Simulation summary

Q: What does PBEsol give for Sc8CdAg3 (C2/m)?
A: The electronic DOS in a window of about ±0.4 eV centered on the Fermi energy is 1.471 states/eV per atom and the formation energy referenced to the I4/mmm phases of Sc2Cd and Sc2Ag is 9.343 meV per atom.

Q: What does r2SCAN give for a (11-20) film of CdInPSe (about 8 Å thick (on the ordered crystal's own axes), with Sb for the outermost P)?
A: The EA is 3.7 eV.

Task: estimate the vdW-DF-C09 result for Nb2Rh (I4/mcm).
Answer: calculated VBM–CBM gap 0.0 eV

Task: estimate the r2SCAN result for NbWIr2 (Pmmm).
Answer: electronic DOS in a window of about ±0.4 eV centered on the Fermi energy 0.672 states/eV per atom

Q: What does r2SCAN give for Ti2CoPd (P4/mmm)?
A: The unit-cell edge length a is 2.893 Å, the c lattice constant is 6.888 Å, the ρ_calc is 7.519 g/cc, the avg. NN distance rNN is 2.625 Å and the shortest interatomic distance is 2.574 Å.

Task: estimate the r2SCAN result for a substitutional calcium impurity at the niobium site in A15 Nb3Pt (Pm-3n) (1 out of 24).
Answer: substitutional energy 1.7 eV

Q: What does r2SCAN give for a neutral selenium vacancy in a sheet of CaMgP2Se6 (30-atom supercell)?
A: The calculated max. energy gap near EF is 2.502 eV and the calculated E_LUMO − E_HOMO is 2.502 eV.

Task: estimate the HSE12s result for ordered Hf0.5Ti1.5CrIr (I4mm).
Answer: electronic DOS in a window of about ±0.4 eV centered on the Fermi energy 0.537 states/eV per atom

Q: What does PBEsol give for neutral interstitial copper in TlIn4I5 (Immm) (relative to the pure elements, supercell of 30 atoms)?
A: The E_form is 1.9 eV.

Q: What does r2SCAN give for the (11-20) ordered In0.25Ga0.5Al0.25P surface (P3m1) (5.9 Å thick film)?
A: The EA is 4.4 eV.

Q: What does vdW-DF2 give for the (10-10) Mn3Rh2Pt surface (P-3m1) (11.1 Å thick film) (remark: doubtful: it includes the strain energy of another functional's geometry)?
A: The specific surface energy is 1.7 J m⁻².

Q: What does r2SCAN give for a substitutional zinc impurity at the copper site in Ba2RhCu2 (R-3m) (1 out of 14)?
A: The electronic DOS in a window of about ±0.4 eV centered on the Fermi energy is 0.790 states/eV per atom.